Computed values

PBEsol gives trigonal Zn3SeTe2 (#156) a lattice parameter a of 4.194 Å and a cell length c of 20.50 Å.

PBE gives the (100) face of tetragonal GeSi2 (#119) (hydrogen-terminated film, 3.9 Å thick) a nucleus-to-nucleus film thickness excluding hydrogen atoms of 1.984 Å and a minimum pair distance r_min (H atoms omitted) of 2.353 Å.